Calculated properties

Q: What does vdW-DF2 give for a neutral Pd vacancy (site 1 of 4) in Pd9Al2Bi (P4/mmm) (48-atom cell, from the pure elements) (remark: doubtful: it includes the strain energy of another functional's geometry)?
A: The formation energy is -0.55 eV.